otherwise H-covered Si(110), band of the Ge-Si stretch of SiH bonded to two Cl and Ge (mixed with the skeletal bend at SiH bonded to two Cl and Ge; one mode per cell) at the reacting site after the step SiH2Cl2(g) → SiHCl2* + H* (at two bonded surface atoms (bare Ge and bare Ge)), 1.3 nm² cell by DFT (PBEsol) (remark: the product may have lower forms) → wave number (harmonic) 322 cm⁻¹
α-cristobalite SiO<sub>2</sub>(101) slab bearing 4.9 single silanols (≡Si-OH) per square nanometer of surface, band of the O-H stretch of hydrogen-bonded OH bonded to Si (the lower in wavenumber of 2 such; one mode per cell) at the reacting site after the step O-H* + SiMe2(NMe2)2 → O-SiMe(NMe2)2* + CH4, 1.6 nm² supercell by r2SCAN+rVV10 (remark: such values missed their lab check in r2SCAN+rVV10; the product may have lower forms) → wave number (harmonic) 2673 cm⁻¹, harmonic wavenumber with deuterium substituted for hydrogen 1965 cm⁻¹
α-gallium nitride, N<sub>i</sub>–Si<sub>Ga</sub> complex, charge 0, Cs symmetry, local vibrational mode: the 3rd highest of 11, mostly of atoms other than the defect's N and Si by RPBE at r2SCAN's lattice → wave number within the harmonic approximation 834 cm⁻¹
beta-silicon nitride, C<sub>Si</sub>–C<sub>N</sub> complex, charge -3, C1 symmetry, local vibrational mode: the highest of 2 found about its light atoms, mainly a stretch of C-C by DFT (r2SCAN) (remark: further local modes may be missing) → wave number within the harmonic approximation 1458 cm⁻¹, harmonic frequency with both ¹²C atoms of the defect replaced by ¹³C 1402 cm⁻¹
pristine Mo(110), band of the in-plane vibration of H bonded to three Mo (mixed with the up-and-down vibration of H bonded to three Mo; 4 modes per cell) at the reacting site after the step H2 → H* + H* (H2 dissociates at a bond to H), 1.1 nm² supercell by rev-vdW-DF2 (remark: such values missed their lab check in r2SCAN+rVV10; the product may have lower forms) → intensity-weighted harmonic frequency ΣI_iω_i/ΣI_i 780 cm⁻¹
monoclinic HfO2 (space group P21/c), interstitial H next to interstitial O, charge +1, at a 3-fold site of O, C1 symmetry, local vibrational mode: the highest of 4, mainly a stretch of O-H by RPBE at r2SCAN's lattice → wave number within the harmonic approximation 3449 cm⁻¹
4H-silicon carbide (space group P6<sub>3</sub>mc), H<sub>i</sub>–H<sub>i</sub> complex, 4H polytype, charge 0, C3v symmetry, local vibrational mode: the 3rd highest of 3, mainly a rattling of the whole H2 molecule by PBEsol at r2SCAN's lattice → wave number within the harmonic approximation 978 cm⁻¹
corundum (alumina), Si<sub>Al</sub>–C<sub>Al</sub> complex, charge +2, C3 symmetry, local vibrational mode: the 2nd highest of 2, mostly of atoms other than the defect's C and Si by PBEsol at r2SCAN's lattice (remark: its lab check passed, but had no case like this) → ω<sub>harm</sub> (80-site cell, 1 k-point) 1029 cm⁻¹